Computed values

Ni₂B in I4/mcm, tetragonal, Cd-on-Ni substitution, sublattice concentration 1/16 | HSE12 | density of states within about 0.4 eV of the Fermi energy 0.304 states/eV per atom
ZrTiCSe in P-6m2, neutral N interstitial, 32-atom cell | HSE06 | density of states within about 0.4 eV of the Fermi energy 0.239 states/eV per atom
SnIn₂Ni₆Sb in P2, monoclinic, Pb-on-In substitution (site 2 of 2), sublattice concentration 1/6 | OFR2 | density of states within about 0.4 eV of the Fermi energy 0.607 states/eV per atom
Co2AlSi2 in P-3m1, Ga substituting for Co, 1 in 12 | AM05 | density of states within about 0.4 eV of the Fermi energy 0.246 states/eV per atom
Al₆W₄Ta in Amm2, orthorhombic | MS-PBEl | density of states within about 0.4 eV of the Fermi energy 0.504 states/eV per atom
TiMn₂Li₂Se₆ in P3̄1m, trigonal | r2SCAN+rVV10 | density of states within about 0.4 eV of the Fermi energy 0.364 states/eV per atom | spin polarization P close to the Fermi level 93.25 % | maximum site-projected spin moment 3.938 Bohr magnetons
ZnZr₆Sb₂ in P31m, trigonal, neutral Zr-site vacancy (11-fold site), calculated in a cell of 27 atoms | r²SCAN | density of states within about 0.4 eV of the Fermi energy 0.823 states/eV per atom
GaAgPtMg in F4̄3m, cubic | r2SCAN+SOC (remark: doubtful) | density of states within about 0.4 eV of the Fermi energy 0.307 states/eV per atom
PtCoRh₂La₆ in R3, rhombohedral, Pd-on-Rh substitution (next to 1 Co and 6 La), sublattice concentration 1/8 | OFR2 | density of states within about 0.4 eV of the Fermi energy 0.762 states/eV per atom
VTi₁₀Sb₅ in C2, monoclinic, neutral Ti-site vacancy (15-fold site), calculated in a cell of 32 atoms | r2SCAN+SOC | density of states within about 0.4 eV of the Fermi energy 0.959 states/eV per atom
Al₄CuIr₃ in P4/mmm, tetragonal, neutral N in an interstitial position, calculated in a cell of 32 atoms | r2SCAN+D3(BJ)-ATM (remark: doubtful: the average over energy may be far from the value at the Fermi level itself, and can even change the other way) | density of states within about 0.4 eV of the Fermi energy 0.190 states/eV per atom
AuBa₂Te₂F₂ in P4̄m2, tetragonal, neutral F-site vacancy (site 2 of 2), calculated in a cell of 28 atoms | PBEsol | density of states within about 0.4 eV of the Fermi energy 0.406 states/eV per atom
WTa₂ZrC₄ in I4̄m2, tetragonal, neutral Zr-site vacancy, calculated in a cell of 32 atoms | vdW-DF-cx | density of states within about 0.4 eV of the Fermi energy 0.271 states/eV per atom
CoRuMoTi₃ in P4mm, tetragonal, neutral Ti-site vacancy (next to 4 Co, 4 Ru and 6 Ti), calculated in a cell of 24 atoms | r2SCAN+rVV10 | density of states within about 0.4 eV of the Fermi energy 0.804 states/eV per atom | spin polarization P close to the Fermi level -0.81 % | total magnetization of the cell 1.921 Bohr magnetons | maximum site-projected spin moment 1.149 Bohr magnetons
Nb₅Te₄ in I4/m, tetragonal, Rh-on-Nb substitution (12-fold site), sublattice concentration 1/15 | HSE06 (remark: doubtful: the cells may differ in a second way, such as a distortion that only some of them made, so their differences needn't come from the stated change) | density of states within about 0.4 eV of the Fermi energy 0.227 states/eV per atom
NbTaSr₂O₆ in P4/mmm, tetragonal, neutral Ta-site vacancy, calculated in a cell of 40 atoms | HSE06 | density of states within about 0.4 eV of the Fermi energy 0.130 states/eV per atom